Computed values

## Ca<sub>4</sub>NH<sub>5</sub> (space group Immm)
DFT-HSE06 results
calculated min. direct gap: 2.49 eV

## SnTi<sub>2</sub>O<sub>6</sub> (space group P-31m)
DFT-HSE06 results
calculated min. direct gap: 3.96 eV

## Ag3CoF6 (space group P21/c)
r2SCAN+U results
calculated min. direct gap: 1.15 eV

## CdAl4As4S (space group R3m)
DFT-r2SCAN results
calculated min. direct gap: 2.05 eV

## BiNaSe<sub>2</sub> (space group R-3m)
DFT-HSE06 results
calculated min. direct gap: 1.83 eV

## Sm2PdO4 (space group P21/c)
r2SCANh results
remark: 4f levels left out
calculated min. direct gap: 1.41 eV

## CdAs<sub>2</sub> (space group I4<sub>1</sub>22)
DFT-HSE06 results
calculated min. direct gap: 1.49 eV

## Sc<sub>2</sub>La<sub>2</sub>SrO<sub>7</sub> (space group P4<sub>2</sub>/mnm)
DFT-HSE06 results
calculated min. direct gap: 5.46 eV
density ρ: 5.54 g cm⁻³
E<sub>hull</sub> (compound itself excluded from the hull): 8 meV atom⁻¹

## V<sub>2</sub>U<sub>2</sub>O<sub>11</sub> (space group P2<sub>1</sub>/c)
DFT-HSE06 results
calculated min. direct gap: 4.27 eV

## SnMg<sub>2</sub>GeN<sub>4</sub> (space group Pc)
DFT-HSE06 results
calculated min. direct gap: 3.05 eV
bandgap calculated with spin–orbit coupling (SOC): 3.05 eV

## CdAg<sub>2</sub>GeSeS<sub>3</sub> (space group Cm)
DFT-HSE06 results
calculated min. direct gap: 1.42 eV
density ρ: 4.97 g cm⁻³
E<sub>hull</sub> (compound itself excluded from the hull): 14 meV atom⁻¹

## SrRbI<sub>3</sub> (space group Cmcm)
DFT-HSE06 results
calculated min. direct gap: 4.84 eV

## Pd<sub>2</sub>CoCs<sub>2</sub>Se<sub>4</sub> (space group Fmmm)
DFT-HSE06 results
calculated min. direct gap: 1.99 eV
density ρ: 5.27 g cm⁻³
E<sub>hull</sub> (compound itself excluded from the hull): 69 meV atom⁻¹

## Be(OH)2 (space group P212121)
DFT-HSE06 results
calculated min. direct gap: 7.48 eV

## Mo<sub>2</sub>TaO<sub>6</sub> (space group P4<sub>2</sub>/mnm)
DFT-HSE06 results
calculated min. direct gap: 1.18 eV

## WZnO<sub>4</sub> (space group P2/c)
DFT-HSE06 results
calculated min. direct gap: 4.44 eV
bandgap calculated with spin–orbit coupling (SOC): 4.41 eV